Calculated properties

DFT (PBE) predicts that the (100) surface of CaPbB4C4 (space group I422) (10.8 Å film) has an electron affinity of 4.0 eV.
HSE06@PBE gives the (110) facet of chalcopyrite BeSiAs2 (15.1 Å thin film) an electron affinity of 4.5 eV.
hybrid DFT (HSE06) predicts that the (11-20) facet of Si3Ge2Sn (space group #156) (d_slab = 8.1 Å, hydrogen termination) has an electron affinity of 3.2 eV.
DFT (PBE) predicts that the (010) surface of Pb3HgSeTe3 (space group Amm2) (18.2 Å film) has an electron affinity of 3.8 eV.
DFT (PBEsol) predicts that an atomically thin sheet of BiSbSeTe2 has an electron affinity of 4.5 eV.
PBE+D3(BJ) gives an atomically thin sheet of Al2SeS (space group #160) (2-layer) (remark: doubtful) an electron affinity of 4.0 eV.
revPBE gives the (100) facet of BeZnSnGeP4 (space group #82) (10.8 Å thin film) an electron affinity of 4.6 eV.
vdW-DF-C09 predicts that a sheet of Al8Te2Se3S3 (space group Cm) (1 layer) (remark: doubtful) has an electron affinity of 3.8 eV.
DFT (PBE) gives the (11-20) facet of InAl2NP2 (space group #156) (3.7 Å thin film) an electron affinity of 3.6 eV.
PBE+D3(BJ) gives the (11-20) facet of Al4P2AsSb (space group #160) (10.0 Å thin film) an electron affinity of 4.6 eV.
PBE+D3(BJ) predicts that an atomically thin sheet of indium gallium selenide InGaSe2 (space group #160) (3-layer) (remark: doubtful) has an electron affinity of 4.9 eV.
HSEsol predicts that the (110) facet of chalcopyrite zinc tin antimonide (4.4 Å thin film) has an electron affinity of 4.2 eV.
DFT (PBEsol) predicts that the (001) facet of magnesium zinc oxide Mg2ZnO3 (space group #71) (13.6 Å thin film) has an electron affinity of 3.0 eV.
DFT (PBE) predicts that a (111) slab of cadmium fluoride (CdF2) (thickness ≈ 10 Å) has an electron affinity of 5.2 eV.
PBE+D3(BJ) predicts that the (10-10) facet of wurtzite magnesium telluride (16.0 Å thin film) has an electron affinity of 3.4 eV.
PBEsol+D3 predicts that the (111) facet of cesium tin(IV) iodide (Cs2SnI6) (space group #225) (6.7 Å thin film) has an electron affinity of 5.1 eV.
DFT (PBEsol) predicts that the (100) surface of CsRbO2 (space group Imm2) (10.5 Å film) has an electron affinity of 1.1 eV.
optB86b-vdW predicts that the (110) facet of cristobalite-like germanium diselenide (space group #122) (10.2 Å thin film) has an electron affinity of 4.8 eV.
DFT (PBE) predicts that the (010) facet of SnSiO4 (space group #65) (9.7 Å thin film) has an electron affinity of 5.6 eV.
DFT-LDA gives the (11-20) facet of Al2NP (space group #156) (3.5 Å thin film) an electron affinity of 3.2 eV.
DFT (PBE) predicts that the (100) facet of B2AlN3 (space group #119) (5.4 Å thin film) has an electron affinity of 3.6 eV.
DFT (PBEsol) predicts that the (110) surface of zinc-blende GaBi (space group F-43m) (8.9 Å film) has an electron affinity of 4.0 eV.
DFT-LDA predicts that the (11-20) facet of gallium aluminum nitride GaAlN2 (space group #156) (7.9 Å thin film) has an electron affinity of 3.8 eV.
PBE+D3(BJ) gives an atomically thin sheet of MoSeTe (space group #160) (2-layer) (remark: doubtful) an electron affinity of 3.4 eV.